Computed values

monoclinic ordered IrPdGe0.75Si1.25 [Pm] by PET-OMat-S (machine-learned potential) -> bulk modulus 162 GPa
trigonal ordered In0.25Ga0.5Al0.25Sb [P3m1] by DFT (PBEsol) -> lowest optical phonon at the zone centre (negative if imaginary) 28.70 cm⁻¹
orthorhombic ordered Ta0.5Nb0.5(010) surface [Cmmm], 4.6 Å film by DFT (PBEsol) -> density of states within about 0.2 eV of the Fermi level 1.362 states/eV per atom
Fe3Co2 [I4/mmm], (001) surface, 14.1 Å film by MEAM (force field) -> surface energy 2.54 J/m²
hexagonal BN [P-6m2], neutral N vacancy (site 2 of 2), 36-atom cell by optB88-vdW -> net spin moment of the cell 1 μB, largest spin moment on one atom 0.184 μB
bronze-phase TiO2(100) surface, 11.8 Å film by DFT (PBE) -> surface energy 0.68 J/m²; vs measured: TiO2 (rutile, P42/mnm): mean surface energy 2.2 J/m² (calorimetry)
Ge9Si [R3m] by r²SCAN+D3(BJ) -> formation energy 0.01 eV per atom
trigonal AlGaScN3 [P3m1] by DFT-LDA (remark: doubtful: it includes the strain energy of another functional's geometry) -> formation energy -1.37 eV per atom